[ωB97M-V/C-PCM//B3LYP-D4] the aqueous cleavage of the Ge-O bond of Ge(OH)2F-OSiH3 (a cluster model of SiGe's oxide) by acid hydrolysis with H3O⁺, 3 further explicit waters, etchant at 1 mol/L, associative path (remark: this method missed its lab check; probably too high, as the hydronium must stay beside the bond): G(product complex) − G(separated reactants) at 25 °C = 58.8 kJ/mol
[transition-state theory on optB88-vdW//r²SCAN+rVV10 (no better than guessing on published processes)] bare Mo(110) against amorphous Si3N4 having 4.3 NH2 and 4.3 NH sites per nm², initial uptake of MoCl5 after the inhibitor benzotriazole (100 Pa; a full layer wherever it stays), precursor at 10 Pa (remark: r2SCAN+rVV10 missed its lab check on sticking probabilities; first steps on ideal surfaces, not a film's selectivity; one patch of a glass that a learned potential made; the limits are for a further step that takes 1 s or no time; the slab has a lower form; this approach missed its lab check on selectivity; uptake on Mo(110) may be too high; uptake on Si3N4 is rough): lower limit of log_10[R_uptake(Mo(110))/R_uptake(Si3N4)] at 250 °C = 9.8, lower limit of log_10[R_uptake(Mo(110))/R_uptake(Si3N4)] at 400 °C = 8.9, lower limit of log_10[R_uptake(Mo(110))/R_uptake(Si3N4)] at 550 °C = 8.4, upper limit of the common logarithm of the uptake rate on Mo(110) divided by that on Si3N4, 250 °C = 22.8, upper limit of the common logarithm of the uptake rate on Mo(110) divided by that on Si3N4, 400 °C = 19.0, upper limit of the common logarithm of the uptake rate on Mo(110) divided by that on Si3N4, 550 °C = 16.6